DFT results

AuMnSb in P4/nmm was studied in PBEsol (remark: not the ground state; without LO-TO splitting), where its highest zone-center phonon equals 224 cm⁻¹.
TiSeTe in P63mc was studied in r2SCAN+D3(BJ) (remark: without LO-TO splitting), where its highest zone-center phonon equals 308 cm⁻¹.
K2NaAgF6 in Fm-3m (constrained to the K2NaCuF6 lattice) was studied in HSE06 (remark: doubtful: the cells may be in different spin or electronic states, so their differences needn't come from the stated change; without LO-TO splitting), where its highest zone-center phonon equals 543 cm⁻¹.
Within HSE06, Nb5Al3 in Cmmm (remark: without LO-TO splitting) is found to have a highest zone-center phonon of 335 cm⁻¹.
Al2In2N2PAs in Pmm2 ((100) in-plane biaxial strain of +2%) was studied in LDA (remark: without LO-TO splitting), where its highest zone-center phonon equals 545 cm⁻¹.
LaYCu2S4 in P-3m1 (under biaxial strain of +1.5% in the (11-20) plane, other dimensions fixed) was studied in PBEsol (remark: without LO-TO splitting), where its highest zone-center phonon equals 418 cm⁻¹.
NaBiHf2O6 in Imm2 ([001] axis strained uniaxially by -1%) was studied in PBEsol (remark: without LO-TO splitting), where its highest zone-center phonon equals 789 cm⁻¹.
ZrAg2 in I4/mmm was studied in PBEsol (remark: without LO-TO splitting), where its highest zone-center phonon equals 193 cm⁻¹.